Q: What does r²SCAN give for monoclinic AgMgS2O8 (space group P2_1/c)?
A: The average atomic basin volume of silver from Bader analysis is 16.2 Å^3, the average atomic basin volume of magnesium from Bader analysis is 4.8 Å^3, the average atomic basin volume of sulfur from Bader analysis is 3.5 Å^3 and the average atomic basin volume of oxygen from Bader analysis is 15.0 Å^3.

Task: estimate the HSE result for monoclinic potassium thallium tungsten sulfide (KTlWS4) (space group P2_1/m).
Answer: computed energy gap 2.6 eV

Task: estimate the r²SCAN result for orthorhombic NbSnBi intermetallic (space group Fddd).
Answer: 6s-projected electron count per Bi site in the occupied bands 1.7, occupied Bi 6s band center relative to the Fermi level -11.45 eV, 6p-projected electron count per Bi site in the occupied bands 3.1 and occupied Bi 6p band center relative to the Fermi level -3.38 eV

Task: estimate the r²SCAN+U+rVV10 result for trigonal potassium sodium tungsten bromide (KNaWBr6) (space group P-31c).
Answer: volume per atom 33 A^3/atom

Task: estimate the r²SCAN+rVV10 result for monoclinic calcium yttrium gold telluride (CaYAuTe3) (space group P2_1/m).
Answer: NN Au–Te separation 2.76 Å, NN Y–Te separation 3.03 Å and NN Ca–Te separation 3.20 Å

Q: What does r²SCAN give for monoclinic Ti4Sr2O9F2 (space group C2/m)?
A: The electron effective mass m* is 2.60 mₑ.

Task: estimate the r²SCAN result for RbNTeO3F4 (space group P-1).
Answer: average atomic basin volume of rubidium from Bader analysis 26.5 Å^3, average atomic basin volume of nitrogen from Bader analysis 5.6 Å^3, average atomic basin volume of tellurium from Bader analysis 15.5 Å^3, average atomic basin volume of oxygen from Bader analysis 15.9 Å^3 and average atomic basin volume of fluorine from Bader analysis 16.1 Å^3

Task: estimate the r²SCAN+U result for tetragonal iron indium oxide (FeIn2O4) (space group I4_1/amd).
Answer: mean combined spin moment of each Fe atom and the polarization it induces 4 μ_B